Simulation summary

When the reaction Zr* + 4 F* + 3 Hhfac(g) → Zr vacancy + ZrF(hfac)3(g) + 3 HF(g) at a top Zr atom (originally bonded to already come out onto the surface, 6.4 Å from its site, and has 6 F) on fluorinated m-ZrO$_2$(-111) with 18.0 F/nm² (for a reconstructed variant of the surface, lateral cell area 1.33 nm²) is calculated with RPBE//r²SCAN+rVV10 (remark: r2SCAN+rVV10 missed its lab check on which materials etch; the surface has many rebuilt forms, and lower ones may exist; the surface is metastable, as it has a lower form), the overall energy of reaction per atom etched is 1.79 eV.

We ran r²SCAN+rVV10 on the reaction Al* + 3 F* + DME(g) → Al vacancy + AlF3(DME)(g) (DME = 1,2-dimethoxyethane) at a top Al atom (originally bonded to 3 O and 3 F) on fluorinated α-Al$_2$O$_3$(0001) with 15.3×10¹⁴ F/cm² (A = 1.37 nm² per surface cell) (remark: not checked against measurements) and found that its overall energy of reaction per atom etched is 3.09 eV.

When the reaction Sc* + 3 F* + 3 Sn(acac)2(g) → Sc vacancy + Sc(acac)3(g) + 3 SnF(acac)(g) at a top Sc atom (originally bonded to 6 F) on six-coordinated surface site of ScF$_3$(100) (A = 1.62 nm² per surface cell) is calculated with RPBE//r²SCAN+rVV10 (remark: r2SCAN+rVV10 missed its lab check on which materials etch; includes a rearrangement of the surface; the vacancy's form may be peculiar to r2SCAN+rVV10), the overall energy of reaction per atom etched is 2.11 eV.

We ran HSE06-D3(BJ)//r²SCAN+rVV10 on the reaction Zr* + 4 F* + 3 Hhfac(g) → Zr vacancy + ZrF(hfac)3(g) + 3 HF(g) at a top Zr atom (originally bonded to 6 F) on (100) crystal plane of beta-phase ZrF$_4$, as a surface (A = 1.54 nm² per surface cell) (remark: r2SCAN+rVV10 missed its lab check on which materials etch) and found that its overall energy of reaction per atom etched is 2.72 eV.

When the reaction Hf* + 4 F* + pyridine(g) → Hf vacancy + HfF4(py)(g) (py = pyridine) at a top Hf atom (originally bonded to 5 F and 1 O) on amorphous-phase HfO$_2$, θ(F) = 6.7 nm⁻² (A = 1.19 nm² per surface cell) is calculated with RPBE//r²SCAN+rVV10 (remark: not checked against measurements; one patch of a glass that a learned potential made; the surface is metastable, as it has a lower form), the overall energy of reaction per atom etched is 0.83 eV.

When the reaction Rh* + 2 HCl(g) + CO(g) → RhCl2(CO)(g) + H2(g) at the added Rh atom (originally bonded to 3 Rh) on Rh(111) with an adatom (1.55 nm² cell) is calculated with rev-vdW-DF2//r²SCAN+rVV10 (remark: not checked against measurements; its electronic state is in doubt; r2SCAN+rVV10's magnetism here may be an artefact), the overall energy of reaction per atom etched is -0.75 eV.

We ran ωB97M-V//r²SCAN+rVV10 on the reaction Zn* + 2 F* + 2 pyridine(g) → Zn vacancy + ZnF2(py)2(g) (py = pyridine) at a top Zn atom (originally bonded to 5 F) on (110) ZnF$_2$ surface (A = 1.65 nm² per surface cell) (remark: not checked against measurements) and found that its overall energy of reaction per atom etched is 1.77 eV.

When the reaction Al* + 3 F* + SiBr4(g) → AlF2Br(g) + SiFBr3(g) at the added Al atom (originally bonded to 5 F) on α-AlF3(01-12) with one added AlF3 unit (1.92 nm² cell) is calculated with ωB97M-V//r²SCAN+rVV10 (remark: r2SCAN+rVV10 missed its lab check on which materials etch), the overall energy of reaction per atom etched is 2.99 eV.

When the reaction Ga* + 3 F* + 3 Al(CH3)3(g) → Ga(CH3)3(g) + 3 AlF(CH3)2(g) at the added Ga atom (originally bonded to 6 F) on (01-12) GaF$_3$ with one additional GaF$_3$ unit (A = 2.01 nm² per surface cell) is calculated with r²SCAN+rVV10 (remark: this method missed its lab check on which materials etch), the overall energy of reaction per atom etched is -0.48 eV.

We ran RPBE//r²SCAN+rVV10 on the reaction Zr* + 4 F* + H(Me2amd)(g) → ZrF3(Me2amd)(g) + HF(g) (Me2amd = N,N'-dimethylacetamidinate) at the added Zr atom (originally bonded to 6 F) on β-ZrF4(100) with one added ZrF4 unit (1.54 nm² cell) (remark: r2SCAN+rVV10 missed its lab check on which materials etch) and found that its overall energy of reaction per atom etched is 0.35 eV.

We ran rev-vdW-DF2//r²SCAN+rVV10 on the reaction La* + 3 F* + 3 Hacac(g) → La vacancy + La(acac)3(g) + 3 HF(g) at a top La atom (originally bonded to 9 F) on LaF3(0001) (1.33 nm² cell) (remark: r2SCAN+rVV10 missed its lab check on which materials etch) and found that its overall energy of reaction per atom etched is 4.88 eV.

When the reaction Hf* + 4 F* + HCl(g) → HfF3Cl(g) + HF(g) at the added Hf atom (originally bonded to 6 F) on (100) HfF$_4$ with one additional HfF$_4$ unit (A = 1.52 nm² per surface cell) is calculated with HSE06-D3(BJ)//r²SCAN+rVV10 (remark: r2SCAN+rVV10 missed its lab check on which materials etch), the overall energy of reaction per atom etched is 1.81 eV.

When the reaction Mg* + 2 Cl* + 2 H(Me2amd)(g) → Mg vacancy + Mg(Me2amd)2(g) + 2 HCl(g) (Me2amd = N,N'-dimethylacetamidinate) at a top Mg atom (originally bonded to 5 Cl) on MgCl2(10-14) (1.56 nm² cell) is calculated with rev-vdW-DF2//r²SCAN+rVV10 (remark: r2SCAN+rVV10 missed its lab check on which materials etch), the overall energy of reaction per atom etched is 3.62 eV.

We ran HSE06-D3(BJ)//r²SCAN+rVV10 on the reaction Ni* + 2 F* + SiCl4(g) → Ni vacancy + NiFCl(g) + SiFCl3(g) at a top Ni atom (originally bonded to 5 F) on (110) NiF$_2$ surface (A = 1.20 nm² per surface cell) (remark: r2SCAN+rVV10 missed its lab check on which materials etch) and found that its overall energy of reaction per atom etched is 4.14 eV.

When the etch reaction MgF2(s) + 2 Hhfac(g) → Mg(hfac)2(g) + 2 HF(g) of bulk MgF$_2$ crystal (space group P42/mnm) is calculated with r²SCAN+rVV10, the overall energy of reaction per atom etched is 2.48 eV.

We ran RPBE//r²SCAN+rVV10 on the reaction Cu* + 2 Cl* + C2H6(g) → Cu vacancy + CuCl(C2H5)(g) + HCl(g) at a top Cu atom (originally bonded to 4 Cl) on (001) CuCl$_2$ surface (A = 1.67 nm² per surface cell) (remark: r2SCAN+rVV10 missed its lab check on which materials etch; a lower magnetic state may exist; its electronic state is in doubt) and found that its overall energy of reaction per atom etched is 2.58 eV.